At the MEAM (force field) level, B19′ NiTi (-4.5% (010) biaxial strain) (remark: doubtful: it relaxed to a cell whose proportions differ from the given one's by over 8%) shows a strain energy of 29.75 meV per atom and a mean in-plane normal stress in the tension-positive convention of -8.093 GPa. At the CHGNet 0.3.0 (machine-learned potential) level, C15 YFe₂ (-4.5% (111) biaxial strain) shows a strain energy of 35.72 meV per atom and a mean in-plane normal stress in the tension-positive convention of -8.178 GPa. According to GFN1-xTB (tight binding), TiMoS₄ (P6̄m2, No. 187) (under biaxial strain of +3% in the (0001) plane, other dimensions fixed) (remark: doubtful: it relaxed to a cell whose proportions differ from the given one's by over 8%) has a strain energy of 18.01 meV per atom and a mean in-plane normal stress in the tension-positive convention of 4.917 GPa. At the MACE-MPA-0 (machine-learned potential) level, Y3Si6N11 (P4bm) (+1% biaxial strain in the (001) plane) shows a strain energy of 2.628 meV per atom and a mean in-plane normal stress in the tension-positive convention of 3.435 GPa. At the DFT-PBEsol level, GeSi3O8 (P-4) (+1% biaxial strain in the (001) plane) shows a strain energy of 0.388 meV per atom and a mean in-plane normal stress in the tension-positive convention of 0.408 GPa. According to CHGNet 0.3.0 (machine-learned potential), TaNb4VN6 (P-6) (+2% uniaxial strain along [1-100], other dimensions held) has a strain energy of 3.235 meV per atom and a σ_uniaxial (tensile > 0) of 4.894 GPa. At the PET-OMAD-S (machine-learned potential) level, α-Ge₃N₄ (-0.75% uniaxial deformation along [11̄00]) shows a strain energy of 0.512 meV per atom and a σ_uniaxial (tensile > 0) of -1.725 GPa. At the DFT-PBEsol level, PbTa₂O₆ (Pnma, No. 62) (-0.8% uniaxial deformation along [001]) shows a strain energy of 0.465 meV per atom and a σ_uniaxial (tensile > 0) of -1.233 GPa. At the rigid-ion Morse (force field) level, ZnSc₂O₄ spinel (+1% (001) biaxial strain) shows a strain energy of 1.808 meV per atom and a mean in-plane normal stress in the tension-positive convention of 2.421 GPa. At the r2SCAN+SOC level, CdTe (-0.5% uniaxial deformation along [111]) shows a strain energy of 0.137 meV per atom and a σ_uniaxial (tensile > 0) of -0.249 GPa. At the PET-OMat-S (machine-learned potential) level, perovskite BaSnO₃ (-0.75% uniaxial deformation along [110]) shows a strain energy of 0.578 meV per atom and a σ_uniaxial (tensile > 0) of -1.665 GPa. At the PET-MAD-S 1.6+D3(BJ) (machine-learned potential) level, Al3AsSb2 (P3m1) (-1.5% biaxial strain in the (11-20) plane) shows a strain energy of 4.618 meV per atom and a mean in-plane normal stress in the tension-positive convention of -1.827 GPa. At the SevenNet-l3i5 (machine-learned potential) level, HfTiO4 (C2/m) (+4.5% biaxial strain in the (001) plane) shows a strain energy of 50.29 meV per atom and a mean in-plane normal stress in the tension-positive convention of 12.15 GPa. At the DFT (LDA) level, HfZr₃O₈ (C222, No. 21) (under biaxial strain of +3% in the (100) plane, other dimensions fixed) shows a strain energy of 28.91 meV per atom and a mean in-plane normal stress in the tension-positive convention of 10.94 GPa. At the DFT-r2SCAN level, Cd₂SO (P4/mmm, No. 123) (+1% (110) biaxial strain) shows a strain energy of 1.730 meV per atom and a mean in-plane normal stress in the tension-positive convention of 1.614 GPa. According to DFT-PBE, orthorhombic Ag₃Sn (+0.75% (001) biaxial strain) (remark: doubtful) has a strain energy of 0.426 meV per atom.